Calculated properties

According to r²SCAN with semicore states, a Ga atom (bonded to 4 O at 1.82 to 1.87 Å) (the lower in coupling of 2 such) in low-density non-crystalline InGaZnO4 (mass density 5.53 g/cm³) (melt-quench model no. 8, without defects) (remark: such values missed their lab check; a learned potential made the glass) has a ⁷¹Ga QCC (C_Q) of -10.8 MHz. According to LAK on r²SCAN geometries, a Ga atom (neighbours O at 1.83, 1.83, 1.99 and 2.21 Å; H at 1.60 Å; nearest metal Zn at 2.91 Å; 1.6 Å from the defect) at an O vacancy holding one H (charge -1; as H on metal; the missing O was bonded to 2 Ga and 1 Zn; nearest metals Ga at 1.7 Å, Zn at 1.8 Å, Ga at 2.5 Å, Zn at 3.1 Å and Zn at 3.3 Å) in amorphous GaZnO_x (Ga/Zn = 1/5) (remark: such values missed their lab check; a learned potential made the glass; metals trap two of the electrons, and in HSE06 such forms are almost never as stable as charge +1) has a ⁷¹Ga QCC (C_Q) of 22.6 MHz and a quadrupole asymmetry parameter η of 0.22. At the LAK on r²SCAN geometries level, a Ga atom (bonded to 5 O; 3.22 Å from the defect) at an O vacancy holding two H (charge +2; as one H on metal and a hydroxyl; the missing O was bonded to 3 Ga; nearest metals Ga at 1.8 Å, Ga at 1.9 Å, Ga at 2.2 Å, Ga at 2.8 Å and Ga at 2.9 Å) in Ga2O3 (amorphous) (remark: such values missed their lab check; a learned potential made the glass) shows a ⁷¹Ga QCC (C_Q) of -8.3 MHz. According to LAK on r²SCAN geometries, a Ga atom (bonded to 4 O at 1.81 to 1.90 Å) (the lower in coupling of 2 such) in a-InGaZnO (In:Ga:Zn = 1:3:2) (melt-quench model no. 2, without defects) (remark: such values missed their lab check; a learned potential made the glass) has a ⁷¹Ga QCC (C_Q) of -11.0 MHz. At the r2SCAN meta-GGA level, a Ga atom (bonded to 4 O; 3.29 Å from the defect) at an O vacancy (charge +2; the missing O was bonded to 1 In and 2 Zn; nearest metals In at 2.1 Å, Zn at 2.3 Å, Zn at 3.0 Å, Ga at 3.3 Å and Zn at 3.4 Å) in a-InGaZnO (In:Ga:Zn = 1:3:6) (remark: such values missed their lab check; a learned potential made the glass) shows a ⁷¹Ga QCC (C_Q) of -13.7 MHz and a quadrupole asymmetry parameter η of 0.45. According to LAK on r²SCAN geometries, a Ga atom (bonded to 4 O; 3.79 Å from the defect) at interstitial H (charge +1; as a hydroxyl; nearest metals Zn at 2.4 Å, Zn at 2.4 Å, In at 2.7 Å, In at 3.4 Å and Ga at 3.5 Å) in a-InGaZnO (In:Ga:Zn = 2:2:1) (remark: such values missed their lab check; a learned potential made the glass) has a ⁷¹Ga QCC (C_Q) of -19.6 MHz. At the LAK on r²SCAN geometries level, a Ga atom (bonded to 5 O; to 4 O without the defect; 3.65 Å from the defect) at an O vacancy holding one H (charge +1; as H on metal; the missing O was bonded to 1 In, 1 Ga and 2 Zn; nearest metals In at 1.9 Å, Zn at 2.0 Å, Zn at 2.1 Å, Ga at 2.2 Å and Ga at 3.6 Å) in a-InGaZnO (In:Ga:Zn = 2:1:1) (remark: such values missed their lab check; a learned potential made the glass) shows a ⁷¹Ga QCC (C_Q) of -9.3 MHz. At the LAK on r²SCAN geometries level, a Ga atom (bonded to 5 O; 2.57 Å from the defect) at interstitial H (charge -1; as H on metal; nearest metals In at 1.9 Å, In at 1.9 Å, Ga at 2.5 Å, Ga at 2.6 Å and In at 3.2 Å) in amorphous InGaO_x (In/Ga = 2/1) (remark: such values missed their lab check; a learned potential made the glass; usually not the lowest form at this charge; includes a lasting rearrangement of the glass) shows a ⁷¹Ga QCC (C_Q) of -12.6 MHz. At the r2SCAN meta-GGA level, a Ga atom (bonded to 5 O at 1.84 to 2.02 Å) in amorphous GaZnO_x (Ga/Zn = 5/1) (melt-quench model no. 1, without defects) (remark: such values missed their lab check; a learned potential made the glass) shows a ⁷¹Ga QCC (C_Q) of -11.9 MHz and a quadrupole asymmetry parameter η of 0.62. At the r2SCAN meta-GGA level, a Ga atom (bonded to 4 O at 1.82 to 1.87 Å) (the lower in coupling of 2 such) in amorphous InGaO_x (In/Ga = 1/2) (melt-quench model no. 2, without defects) (remark: such values missed their lab check; a learned potential made the glass; the sign means little, as η is near 1) shows a ⁷¹Ga QCC (C_Q) of -18.0 MHz and a quadrupole asymmetry parameter η of 0.93. According to HSE06 on r²SCAN geometries, a Ga atom (bonded to 4 O; 3.40 Å from the defect) at an O vacancy (charge +2; the missing O was bonded to 1 In, 1 Ga and 2 Zn; nearest metals Zn at 2.4 Å, Zn at 2.4 Å, Ga at 2.6 Å, Zn at 3.3 Å and Ga at 3.4 Å) in a-InGaZnO (In:Ga:Zn = 1:1:2) (remark: such values missed their lab check; a learned potential made the glass; includes a lasting rearrangement of the glass) has a ⁷¹Ga QCC (C_Q) of 37.1 MHz. According to r2SCAN meta-GGA, a Ga atom (bonded to 4 O at 1.81 to 1.87 Å) in amorphous In-Ga-Zn oxide (In:Ga:Zn = 3:1:1) (defect-free, quenched sample 2) (remark: such values missed their lab check; a learned potential made the glass) has a ⁷¹Ga QCC (C_Q) of -20.5 MHz and a quadrupole asymmetry parameter η of 0.30.